Computed values

Formula & Symmetry & Case & Theory & E$_{surf}$ [J/m²] \\
\hline
RbBH$_4$ (rubidium tetrahydridoborate) & No. 137 & (110)-oriented surface & r2SCAN meta-GGA & 0.12 \\